Q: What does HSEsol give for CoCu3Al6 (P3m1)?
A: The N(E) within ~0.2 eV of EF is 0.141 states/eV per atom.

Q: What does MS-PBEl give for CrRu3 (Pmm2)?
A: The average volume per atom is 13 Å³/atom.

Task: estimate the G0W0+BSE result for cubic potassium cadmium fluoride.
Answer: median optical transition energy 13.28 eV

Task: estimate the DFT (r2SCAN) result for Li7TaO6 (R3) (shear strain of +2.25% between the [0001] and [11-20] directions).
Answer: threshold energy for strong absorption (10 per micrometer) 5.262 eV, R(589 nm) 9.480 %, index of refraction at 589 nm 1.890, k at 589 nm 0.000, index of refraction at 193 nm 1.811 and k at 193 nm 1.177